Calculated properties

* KLaCdAs2 in Cmc21: HSE06 calculated electronic band gap 1.29 eV
* ScVNi$_6$ in P6$_3$/mmc: r2SCAN crystallographic density D$_x$ 8.04 g cm⁻³, energy of cohesion 4.86 eV atom⁻¹, density of states at the Fermi energy 0.382 per eV per atom